DFT results

At the HSEsol level, the (010) surface of Hg2Zn3Te5 (Cm) (8.8 Å film) shows an ionization energy of 5.62 eV.